{"formula": "Os3AlSi2", "sg": "P4/mmm", "case": "neutral Al vacancy", "xc": "r2SCAN with the RPA's correction", "energy of a vacancy of Al with the RPA's correction [eV]": 3.86}
{"formula": "wulfenite (PbMoO4)", "sg": "I41/a", "case": "face: (1 0 1)", "xc": "a search for surface states (r2SCAN)", "calculated part of the gap that surface states fill [eV]": 0.00, "calculated reach of filled surface states into the gap [eV]": 0.00, "calculated reach of empty surface states into the gap [eV]": 0.00}
{"formula": "Sr2AlSbO6", "sg": "Fm-3m", "xc": "r2SCAN+rVV10, without spin-orbit coupling, averaged at 300 K, over all directions", "mean hole mass [mₑ]": 1.69}
{"formula": "Pt2Ge5", "sg": "C2/c", "case": "interstitial N", "xc": "r²SCAN", "volume that one added N atom takes up [Å³]": 14.1, "change of the cell's net moment with one N atom added [μB]": 0.00}
{"formula": "K₂ZnSiTe₄", "sg": "No. 121", "xc": "r2SCAN+rVV10", "density [g/cm³]": 4.54, "energy above competing phases [meV/atom]": -14, "cohesive energy [eV/atom]": 3.02}
{"formula": "V₂P₃O₁₀", "sg": "No. 11", "xc": "r2SCAN+rVV10", "bulk modulus [GPa]": 127}
{"formula": "ullmannite-type BiIrSe", "xc": "r2SCAN+rVV10", "calculated band gap [eV]": 0.82}
{"formula": "magnesium beryllium telluride (MgBeTe₂)", "sg": "No. 122", "case": "Mg-site Bi", "xc": "the study of a defect in HSE06 (with r2SCAN+rVV10's lattice and size correction)", "defect's donor level by HSE06, below the conduction-band bottom [eV]": 1.18, "defect's acceptor level by HSE06, above the valence-band top [eV]": 2.03, "defect's deepest level by HSE06, from the nearer band edge [eV]": 1.18}